Simulation summary

| compound | space group | case | theory | remark | result |
|---|---|---|---|---|---|
| Sc2SeTe2 | R3m | +1.2% biaxial strain in the (0001) plane | r²SCAN+rVV10 | - | hole effective mass mh* harmonically averaged over directions 0.330 m0; strain energy per atom 2.342 meV/atom; half-trace of the in-plane stress tensor (compression negative) 1.166 GPa |
| Sr2BiI | R-3m | - | HSE06 | - | calculated minimum direct band gap 1.603 eV; hole effective mass mh* harmonically averaged over directions 0.416 m0 |
| PbTe | P63/mmc | +2% uniaxial strain along [0001], other dimensions held | HSE06 | - | mean nearest-neighbour distance 3.303 angstrom; shortest bond length from Te to its first coordination sphere 3.303 angstrom; maximum first-shell Te–neighbour separation r_max 3.303 angstrom |
| orthorhombic Ir1 V11 | Immm | - | PET-OMat-S (machine-learned potential) | - | lowest optical-branch frequency at the BZ center (negative for an imaginary mode) 141.0 cm-1 |
| ScCu2Al3 | P6/mmm | on the lattice of YCu2Al3 | PBEsol+U | - | mean density of states in a window of roughly ±0.2 eV centred on EF 0.313 states/eV per atom |
| monoclinic C₁₀H₂I₂O₂S₂ | P2₁/c | - | r²SCAN+D4 | - | electron effective mass 2.75 m0 |
| orthorhombic Ba2 Bi1 K1 O5 | Immm | -0.5% biaxial strain in the (010) plane | HSE06 | - | electron effective mass 0.67 m0 |
| rhombohedral In2 Mg1 Se6 Si1 | R-3 | - | vdW-DF3-opt1 | doubtful: it includes the strain energy of another functional's geometry | ΔHf -0.53 eV/atom |
| La2Au6In | Fm-3m | - | HSE06 | doubtful: it includes the strain energy of another functional's geometry | ΔHf -0.57 eV/atom |
| cubic strontium nickelate | Pm-3m | - | PBEsol | - | ΔHf -1.59 eV/atom |
| rhombohedral Hg1 S1 Te3 Zn3 | R3m | +1.5% biaxial strain in the (0001) plane | PET-MAD-S 1.6 (machine-learned potential) | - | cell volume per atom 28.4 Å3/atom |
| monoclinic N1 O1 P1 | Cc | - | r2SCAN | - | hole effective mass mh* harmonically averaged over directions 1.325 m0; polycrystalline shear modulus in the Voigt-Reuss-Hill approximation 58.50 GPa; isotropic Young's modulus in the Voigt–Reuss–Hill (VRH) scheme 131.8 GPa; Poisson's ratio (Voigt–Reuss–Hill average) 0.126; vL (polycrystal) 7.120 km s⁻¹ |